According to r²SCAN, V2Cu2C (R-3m) (on the lattice of V2Pd2C) has a phonon resistivity ρph perpendicular to c at T = 300 K of 63.88 μΩ-cm, a phonon resistivity ρph parallel to c at T = 300 K of 74.18 μΩ-cm, an electron-phonon coupling strength λ of 0.770 and an electron mean free path at 300 K of 1.830 nm.